Calculations on the (112̄0) facet of BaZnAl₂ intermetallic [R3̄m, rhombohedral] (4.3 Å thick) with DFT (r2SCAN) yield an electronic DOS in a window of about ±0.2 eV centered on the Fermi energy of 0.582 states/eV per atom.
With DFT (LDA), we obtain for the (100) surface of VO2 [I4/m] (10.0 Å film) an electronic DOS in a window of about ±0.2 eV centered on the Fermi energy of 0.446 states/eV per atom, a spin polarisation in the vicinity of the Fermi level of 93.12 % and a maximum local spin moment of 1.169 μB.
With hybrid DFT (HSE06), we obtain for the (110) facet of YScRhPt intermetallic [P4mm, tetragonal] (4.7 Å thick) (remark: doubtful) an electronic DOS in a window of about ±0.2 eV centered on the Fermi energy of 0.578 states/eV per atom.
With SOGGA, we obtain for NiCuAl2 [R3m] an electronic DOS in a window of about ±0.2 eV centered on the Fermi energy of 0.456 states/eV per atom and an average electron speed at the Fermi level of 5.189 10⁵ m/s.
Calculations on a (110) film of DyS (about 8 Å thick) with DFT-PBEsol (remark: not the ground state) yield an electronic DOS in a window of about ±0.2 eV centered on the Fermi energy of 3.120 states/eV per atom, a spin polarisation in the vicinity of the Fermi level of -88.76 % and a maximum local spin moment of 4.561 μB.
With BEEF-vdW, we obtain for the (112̄0) facet of scandium zirconium nitride (Sc₂ZrN₂) [R3̄m, rhombohedral] (11.2 Å thick) an electronic DOS in a window of about ±0.2 eV centered on the Fermi energy of 0.666 states/eV per atom.
Calculations on the (10-10) surface of Zr2N [P-3m1] (14.1 Å film) with DFT (r2SCAN) yield an electronic DOS in a window of about ±0.2 eV centered on the Fermi energy of 0.966 states/eV per atom.
Calculations on the (110) facet of TaRhCoZn intermetallic [F4̄3m, cubic] (8.5 Å thick) with DFT-PBEsol yield an electronic DOS in a window of about ±0.2 eV centered on the Fermi energy of 0.634 states/eV per atom and a maximum local spin moment of 0.000 μB.
With hybrid DFT (HSE06), we obtain for the (101̄0) facet of Hf₂Ni₄ZnAl intermetallic [P3̄m1, trigonal] (3.5 Å thick) (remark: doubtful) an electronic DOS in a window of about ±0.2 eV centered on the Fermi energy of 0.639 states/eV per atom.
Calculations on a (100)-oriented film of barium palladium antimonide (BaPd₂Sb₂) (approximately 7 Å thick) with HSEsol yield an electronic DOS in a window of about ±0.2 eV centered on the Fermi energy of 0.473 states/eV per atom.
Calculations on the (010) facet of uranium iron silicide (UFeSi) [Pnma, orthorhombic] (3.8 Å thick) with DFT (r2SCAN) yield an electronic DOS in a window of about ±0.2 eV centered on the Fermi energy of 1.098 states/eV per atom.
With rev-vdW-DF2, we obtain for the (110) facet of Sr₃Rh₄Zn₂ intermetallic [C2/m, monoclinic] (8.0 Å thick) an electronic DOS in a window of about ±0.2 eV centered on the Fermi energy of 0.874 states/eV per atom.
Calculations on the (100) facet of PtNi₂Cu₅ intermetallic [I4/mmm, tetragonal] (5.4 Å thick) with hybrid DFT (HSE06) yield an electronic DOS in a window of about ±0.2 eV centered on the Fermi energy of 0.216 states/eV per atom, a spin polarisation in the vicinity of the Fermi level of 18.51 % and a maximum local spin moment of 0.955 μB.
With r2SCAN+D3(BJ)+SOC, we obtain for the (001) surface of Y6Ru5Ag [Immm] (21.5 Å film) an electronic DOS in a window of about ±0.2 eV centered on the Fermi energy of 0.630 states/eV per atom.
Calculations on a (110)-oriented film of CaScAu₄ intermetallic (~10 Å thick, outermost Au replaced by Pd) with DFT (r2SCAN) (remark: doubtful) yield an electronic DOS in a window of about ±0.2 eV centered on the Fermi energy of 0.426 states/eV per atom.
With DFT-PBEsol, we obtain for a (100)-oriented film of calcium aluminum fluoride (Ca₂AlF₈) (~13 Å thick, indexed on the ordered crystal's axes, outermost Ca replaced by Mg) an electronic DOS in a window of about ±0.2 eV centered on the Fermi energy of 1.134 states/eV per atom.